DFT results

Within r²SCAN, U₂NiLiS₅ in Cmc2₁ is found to have a Ni-3d N(EF) per eV per Ni atom of 0.66, a U-6d N(EF) per eV per U atom of 0.072, a U-5f N(EF) per eV per U atom of 1.12 and a S-3p N(EF) per eV per S atom of 0.090.

beta-tellurium dioxide in Pbca was studied in r2SCAN+rVV10, where its mh* (∥ b) equals 0.80 m_0, its hole effective mass along a equals 1.0 m_0 and its mh* (∥ c) equals 2.1 m_0.